Calculated properties

The band of the O-H stretch of weakly hydrogen-bonded OH bonded to Si (one mode per cell) at the reacting site after the step O-HfCl3* + H2Se → O-HfCl2(SeH)* + HCl (earlier: HfCl4 binds at O-H and loses Cl as HCl) on SiO2(101) (α-cristobalite, 4.9 single silanols/nm²) (cell area 1.6 nm²) was studied in DFT-PBEsol (remark: the product may have lower forms), where its mean length of the stretching bonds equals 0.998 Å.